DFT results

Within HSE06, interstitial B in Zn2SnO4 [P4122] (remark: this charge state isn't settled) is found to have a r$_{min}$(B–O), charge state q = +3 of 1.39 Å.